DFT results

[ωB97M-V//ωB97X-D3(BJ)] gaseous GaBr2, name: gallium dibromide: proportion of Br 4p character in the vertically ionised molecular orbital = 43 %, proportion of Ga 4s character in the vertically ionised molecular orbital = 36 %, proportion of Ga 4p character in the vertically ionised molecular orbital = 16 %, fraction of the vertically ionized orbital outside the occupied free-atom shells = 6 %, rms radius of the hole orbital for vertical ionization = 2.1 Å